DFT results

Q: What does rev-vdW-DF2 give for ZrHCp2Cl adsorbed on Al-terminated D023-ZrAl3(110) (remark: some starts fell apart, so it may be short-lived)?
A: The shortest bond from adsorbate Zr to surface Al is 3.11 Å, the shortest bond from adsorbate Cl to surface Al is 2.42 Å, the shortest bond from adsorbate H to surface Al is 1.74 Å, the longest Zr-C bond length within the adsorbate is 2.53 Å, the longest C-C bond length within the adsorbate is 1.43 Å and the Zr-Cl bond length within the adsorbate is 2.58 Å.